Computed values

[DFT (LDA)] rhombohedral Sb2Te3, sheared by +3.6% between the [1-100] and [11-20] axes: theoretical band gap = 0.0 eV [measured: unstrained Sb2Te3 (rhombohedral, R-3m): band gap 0.3 eV]